First-principles data

Sb3TeSe3 (I-43m) / r2SCAN+rVV10, harmonic / lowest phonon among the waves that double the cell (negative if imaginary) by r2SCAN 20 cm⁻¹ / highest phonon at Γ without the LO shift by r2SCAN 161 cm⁻¹ / lowest optical phonon at Γ (negative if imaginary) by r2SCAN 32 cm⁻¹ / mean phonon frequency by r2SCAN 94 cm⁻¹ / zero-point energy by r2SCAN 17.5 meV per atom / ratio of the lowest phonon gap's upper edge to its lower (1 if there is no gap) by r2SCAN 1
kyawthuite (BiSbO4), temperature: 300, mass of: Bi, mass: 121.8 / Boltzmann equation in r2SCAN, with Bi's mass set to 121.8 / share of the lattice thermal conductivity that is tunnelling between modes at 300 K by the Boltzmann equation in r2SCAN, with one element's mass changed 3.75 % / share of the heat-carrying phonons' scattering that is by four-phonon collisions at 300 K by the Boltzmann equation in r2SCAN, with one element's mass changed 7.0 % / free path beyond which half of the heat is carried at 300 K by the Boltzmann equation in r2SCAN, with one element's mass changed 33.8 nm / lattice thermal conductivity along a at 300 K by the Boltzmann equation in r2SCAN, with one element's mass changed 9.27 W/(m K) / lattice thermal conductivity along b at 300 K by the Boltzmann equation in r2SCAN, with one element's mass changed 7.69 W/(m K) / lattice thermal conductivity along c at 300 K by the Boltzmann equation in r2SCAN, with one element's mass changed 10.14 W/(m K)
BaCu2(AsO4)2 (P21/c) / DFT-r2SCAN / bulk modulus 59 GPa
K3AuSi4 (Pmmn) / DFT-r2SCAN / formation energy -0.21 eV/atom
CaIn2P2 (calcium indium phosphide) (P63/mmc) / DFT-r2SCAN / density 4.44 g/cm³ / energy above competing phases -69 meV/atom / cohesive energy 3.51 eV/atom
Cu2ZnSnTe3Se (P1) / DFT-HSE06 / computed least direct gap 0.70 eV / computed band gap with spin-orbit coupling 0.44 eV
β-SrCN2 / G0W0@r2SCAN (with r2SCAN's spin-orbit coupling added) / computed least direct gap by G0W0 with spin-orbit coupling 6.47 eV / computed excess of the least direct gap over the band gap by G0W0 with spin-orbit coupling 0.98 eV
Na5AsSe4Br2 (010) surface (Amm2) / r2SCAN+rVV10 / surface energy 0.33 J/m2
tetragonal TlInSe2 / r2SCAN+rVV10 (remark: without LO-TO splitting) / highest zone-center phonon 235 cm-1
MoIrSi (molybdenum iridium silicide) (Pnma) / DFT-r2SCAN / volume 14.2 Å³/atom
Ca2NiRh4B4 (calcium nickel rhodium boride) (Fmmm) / r2SCAN, at 300 K with vibrations / volume at 300 K with vibrations by r2SCAN 13.17 Å³ per atom
Zr2PdSb3 (zirconium palladium antimonide) (P-4m2) / r2SCAN+rVV10 / bulk modulus 110 GPa